Computed values

- indium(III) nitride (InN), B_{i}: DD-RSH-CAM shortest B–N separation, defect charge +3 1.50 Å
- alpha-Al2O3 (space group R-3c), vacancy of Al, charge +2, spin 3/2, about C1 symmetry, nucleus: Al with 6 O at 1.82 to 1.99 Å, 1.94 Å from the atom with the most spin: HSE06 (remark: a lower, rearranged state exists; the state is in doubt; the isotropic part lacks core polarization) smallest-magnitude principal value of the ²⁷Al hyperfine tensor -7.03 MHz, aluminum-27 A-tensor principal value ranked second by magnitude -8.27 MHz, aluminum-27 A-tensor principal value with the largest magnitude -8.43 MHz
- low-density non-crystalline InGaZnO4 (mass density 4.75 g/cm³), O atom (bonded to 2 In and 1 Zn; 3.36 Å from the defect) at an O vacancy (charge 0; the missing O was bonded to 2 In and 1 Ga; nearest metals In at 1.7 Å, Ga at 1.7 Å, In at 1.8 Å, Zn at 3.4 Å and In at 3.8 Å): HSE06 on r2SCAN geometries (remark: such values missed their lab check; a learned potential made the glass) C_Q (e²qQ/h) of ¹⁷O 3.29 MHz
- hydroxylated (101) surface of α-cristobalite SiO2, 4.9 OH nm⁻², all single silanols, reaction O-Mg(C5H5)* + NH3 → O-Mg(NH2)* + CpH (co-reactant's ligand exchange; following O-H* + MgCp2 → O-Mg(C5H5)* + CpH; the grafted Mg is bonded to one O and one OH of the surface), 1.63 nm² cell: rev-vdW-DF2//r2SCAN+rVV10 (remark: r2SCAN+rVV10 missed its lab check on barriers) Ea from the adsorbed state 1.28 eV, ΔE‡ measured from the infinitely separated reactants 0.24 eV
- amorphous In-Zn-O with In:Zn = 5:1, In atom (bonded to 6 O; 2.81 Å from the defect) at interstitial H (charge -1; as a hydroxyl; nearest metals In at 2.7 Å, In at 2.8 Å, In at 2.8 Å, In at 2.8 Å and In at 2.9 Å): HSE06 on r2SCAN geometries (remark: such values missed their lab check, which had only other elements; a learned potential made the glass; metals trap two of the electrons, and in HSE06 such forms are almost never as stable as charge +1; includes a lasting rearrangement of the glass) ¹¹⁵In quadrupole coupling C_Q (eQV_zz/h) 146 MHz
- reaction Ir(acac)(CO)2* → Ir(acac)(CO)* + CO* on Ir(111) precovered with 5.0 O per nm², 1.61 nm² cell, acac: acetylacetonate: rev-vdW-DF2 (remark: this method missed its lab check on clean surfaces' barriers) Ea from the adsorbed reactant 0.54 eV, TS energy vs. gas-phase reactant -1.95 eV, TS energy shift, covered minus clean surface, gas-referenced 0.62 eV
- asymmetric [111] tilt grain boundary in fcc Cu with misorientation angle 19.1° and boundary planes (-1 5 -4)/(-1 2 -1): r2SCAN (remark: a lower structure may exist; may depend on the cell's size) area-normalized excess volume 0.26 Å, shortest copper-copper distance 2.26 Å
- a-Si4O5N2, one Kr atom, at one cell's bottleneck, in a ring of 7 Si, 3 N and 4 O atoms, centred 2.1 Å from the nearest atom of the undisturbed glass, closest contact Kr to O 2.56 Å: r2SCAN+rVV10 (remark: not checked against measurements; a learned potential made the glass) overall permeation barrier along the optimal minimum-energy path (MEP) through the glass, referenced to the isolated gas species 3.49 eV, migration energy Em (deepest site to the peak of the lowest-barrier path across the glass) 3.36 eV, zero-point contribution to the permeation barrier 0.02 eV
- wurtzite-type Al0.75Sc0.25N with lanthanum substituted on 8.33% of the cation sites, (0001) film at +1% biaxial strain, one quasi-random Al32Sc12La4N48 cell: LDA (remark: the same calculation in r2SCAN+rVV10 missed its lab check) optical dielectric constant normal to the c-axis 5.75, high-frequency dielectric constant parallel to the c axis 5.93
- loss of one H atom from adsorbed CH3CH2C(O)CHCHCHCH to the Ru(0001) surface, leaving CH3CH2C(O)CHCHCHC* and H*: r2SCAN+rVV10//rev-vdW-DF2 (remark: not checked against measurements) ΔE_rxn (species adsorbed separately) -0.38 eV
- NiO(dmap) adsorbed on Ni(111), dmap: 1-dimethylamino-2-propoxide: optB88-vdW//rev-vdW-DF2 (remark: the same calculation in rev-vdW-DF2 missed its lab check) formation energy relative to Ni(s), CH4(g), H2O(g), NH3(g) and H2(g) 3.42 eV
- otherwise H-covered Ge(001)-2×1, band of the bend of GeH bonded to two Ge (the lower in wavenumber of 2 such; one mode per cell) at the reacting site after the step GeH3* → GeH* + H2(g) (at the two atoms of one dimer (Ge-GeH3 and Ge-H)), 2.6 nm² cell: PBEsol (remark: not checked against measurements; the product may have lower forms) infrared intensity per cell for polarization perpendicular to the surface 0.1 km/mol
- the gas-phase dissociation B(iPr)Cl2 → BCl2 + iPr: r2SCAN-D4//ωB97X-D3(BJ) (remark: not checked against measurements) D_0 3.80 eV
- Ga-doped layered hexagonal Al0.75Sc0.25N (16.7% of cation sites, layers held flat), clamped to the wurtzite phase's (0001) plane at -3% biaxial strain, one quasi-random Al28Sc12Ga8N48 cell: r2SCAN+rVV10 effective coordination number of aluminum 3.2, mean bond length around Al 1.773 Å, effective coordination number of gallium 3.0, mean bond length around Ga 1.800 Å, effective coordination number of scandium 3.8, mean bond length around Sc 1.987 Å
- SiI2CH2CHCH2* -> SiICH2CHCH2* + I* on δ-Ni2Si(100) with Ni termination, in the b < a < c setting: rev-vdW-DF2 Si-I bond length in the transition state (breaking bond) 3.19 Å, ν_imag of the transition state (magnitude, slab frozen) 13 cm-1, net Bader charge of the adsorbate at the transition state -0.06 e, zero-point vibrational energy correction to the forward reaction barrier 0.00 eV
- amorphous WO3 with an OH density of 4.1 nm⁻², as a model of native W oxide, reaction O-[C3H9Si]* + HfCl4 → O-HfCl3* + [C3H9Si]Cl at a full inhibitor layer of (dimethylamino)trimethylsilane (bound by SiMe3(NMe2) + H* → SiC3H9* + C2H7N; 2.7 per nm²), less one molecule per cell,, 1.46 nm² cell: r2SCAN+rVV10 (remark: not checked against measurements; one patch of a glass that a learned potential made) transition-state level, with the zero of energy at the separated reactants 0.90 eV, activation barrier relative to the adsorbed state 2.06 eV, reaction energy before product desorption, relative to the separated reactants -0.86 eV, ΔE_rxn (separated reactants → separated products) -0.31 eV
- amorphous In-Ga-Zn oxide (In:Ga:Zn = 3:1:1), O atom (bonded to 4 In at 2.16 to 2.29 Å), defect-free, quenched sample 4: HSE06 on r2SCAN geometries (remark: such values missed their lab check; a learned potential made the glass) C_Q (e²qQ/h) of ¹⁷O 1.99 MHz
- reaction Pt(CH3)2(cod)(g) + 1/2 Si2H6(g) → PtSi(s) + 5 C2H2(g) + 11/2 H2(g), cod: 1,5-cyclooctadiene: ωB97M-V with measured sublimation enthalpies and rev-vdW-DF2's formation energy of the solid (remark: this method missed its lab check) ΔH_298K for the reaction 9.12 eV
- gas-phase reaction GaMe2(NiPr2) → GaMe2 + NiPr2: ωB97M-V//PBE0-D3(BJ) (remark: not checked against measurements) enthalpy of bond dissociation at 298 K 326.3 kJ mol⁻¹, Gibbs free energy of reaction at 298 K and 1 bar 267 kJ mol⁻¹, Gibbs free energy of reaction at 500 K and 1 bar 227 kJ mol⁻¹, Gibbs free energy of reaction at 700 K and 1 bar 188 kJ mol⁻¹
- Si on Sn's site in free-standing monolayer 1T-SnS2: HSE06 (remark: one charge is never the lowest in HSE06 (negative U); such values missed their lab check) trap level Et − Ev (2+/+) 0.91 eV, trap depth Ec − Et (2+/+) 1.61 eV, charge-state transition energy E(+2/+1) on the absolute vacuum scale -6.53 eV
- the reaction CH* → C* + H* on Co(0001): r2SCAN+rVV10//rev-vdW-DF2 (remark: not checked against measurements) ΔE_rxn (species adsorbed separately) 0.40 eV
- decomposition of surface-bound RhCl(CO)2 to surface-bound Rh(CO)2 and Cl on Rh(111) with 6.0 coadsorbed O atoms per nm², 1.01 nm² cell: harmonic transition-state theory on RPBE//rev-vdW-DF2 (remark: the barrier may be too high, as the path starts above the reactants' lowest state; the layer rearranges into a higher form than its reference, and a lower one may exist; may be too fast, as any rise to the separated fragments isn't counted) log10 k_fwd (s⁻¹) at 200 °C 5.0, log10 k_fwd (s⁻¹) at 300 °C 6.4, log10 k_fwd (s⁻¹) at 400 °C 7.4, log10 of the reactive sticking coefficient at 300 °C, neglecting site blocking by the layer -3.3
- gaseous Si(SH)3⁻, singlet, anion of: tris(sulfanyl)silicon: ωB97X-D3(BJ) Hirshfeld charge on Si -0.13 e, least positive Hirshfeld charge on one sulfanyl ligand -0.29 e, most positive Hirshfeld charge on one sulfanyl ligand -0.28 e
- borophosphosilicate glass with a 3:2:14 molar ratio of boron to phosphorus to silicon (model composition Si28B6P4O75), reaction Si-O + NH3 → Si-NH2 + H-O of one molecule with one Si-O bond, at one 1.66 Å bond picked for a low transition state, with the attacked Si bonded to 4 O, and the leaving O to 1 P and 1 Si at an angle of 123° to the bond: PBE0-D3(BJ) on r2SCAN+rVV10 geometries (remark: not checked against measurements; the glass is a bond-switching model; other bonds change too; includes a lasting rearrangement of the glass) initial-state energy (molecule next to the bond) referenced to the free gas and the bare glass -0.62 eV
- gaseous GeH2(NMe3), name: dihydrido(trimethylamine)germanium: ωB97M-V without VV10//ωB97X-D3(BJ) molecular dipole moment 4.64 D
- solution-phase equilibrium SO4²⁻ + [Ni(H2O)6]²⁺ ⇌ [Ni(SO4)(H2O)5]⁰ + H2O (solvent: water), ligand, in any protonation state: sulfate: LC-ωPBE-D3(BJ)/SMD//B3LYP-D4 with no outer waters (remark: the same calculation in ωB97M-V/SMD missed its lab check; the method's mean absolute error on like measurements is 8.8 log units) log10 of the stability constant at 25 °C 11.0
- interstitial H in amorphous In-Ga oxide (In:Ga = 1:1), mean over sites: HSE06 (remark: a learned potential made the glass; probably too shallow; leaves out levels buried in the valence band, so may be too shallow) filled Kohn-Sham level of H relative to the conduction band minimum, charge -1 -2.17 eV
- gaseous Mg(NH2)2, name: diamidomagnesium: binary-encounter-Bethe (BEB) theory on Hartree-Fock orbitals with an ωB97M-V threshold (remark: not checked against measurements) total cross section for ionization by electron impact at 70 eV 8.54 Å², total cross section for ionization by electron impact at 100 eV 8.17 Å², total cross section for ionization by electron impact at 200 eV 6.35 Å², total cross section for ionization by electron impact at 500 eV 3.67 Å², total cross section for ionization by electron impact at 1000 eV 2.21 Å²
- vanadium disilicide (VSi2) (space group P6_222, #180), slip by [0001] on (01-10), between atomic planes 0.64 Å apart: RPBE on r2SCAN geometries (remark: not checked against measurements) unstable stacking-fault energy, relaxed only along the normal 2788 mJ/m²
- the gas-phase dissociative electron attachment e⁻ + SiF(NH3) → SiF⁻ + NH3: r2SCAN-D4//ωB97X-D3(BJ) (remark: not checked against measurements) reaction threshold energy from thermochemistry at 0 K -0.14 eV
- t-Hf0.5Zr0.5O2:Gd (P42/nmc) with 6.25% Gd on the cation sublattice and 1.56% charge-compensating V_O on the O sublattice, clamped to the polar phase's (111) plane at +3% biaxial strain, in its own lowest orientation, one quasi-random Hf15Zr15Gd2O63 cell: r2SCAN+rVV10 (remark: not checked against measurements; the tetragonal cell is distorted, and is tetragonal only on average) shortest axis of the pseudocubic unit cell 5.140 Å, pseudocubic lattice parameter bpc, with apc ≤ bpc ≤ cpc 5.176 Å, longest pseudocubic axis 5.222 Å
- Ru adatom on free-standing single-layer hexagonal BN with a four-atom vacancy (one N plus its three nearest neighbours) whose 6 rim atoms are singly H-terminated, where it lands, in a periodic sheet of 74 atoms: HSE06+rVV10 on r2SCAN+rVV10 geometries highest occupied molecular orbital (HOMO) energy with respect to the vacuum on the atom's side of the sheet -4.72 eV, E_LUMO vs. vacuum level on the side with the atom -2.47 eV